Computed values

With r2SCAN+rVV10, we obtain for the band of the free O-H stretch of hydrogen-bonded OH2 bonded to La (one mode per cell) at the reacting site after the step La-O-H* + Hf(NMe2)4 → La-O-Hf(NMe2)3* + HNMe2 (earlier: LaCp3 binds at O-H and loses Cp as CpH, then H2O replaces the grafted group's Cp with OH, releasing CpH (twice)) on hydroxylated α-cristobalite SiO$_2$(101) (single silanols, 4.9 OH/nm²) (cell area 1.6 nm²) (remark: not checked against measurements; other bonds also changed, which the equation doesn't show; the product may have lower forms) an integrated IR absorption intensity per cell, polarised along the surface normal of 21 km/mol.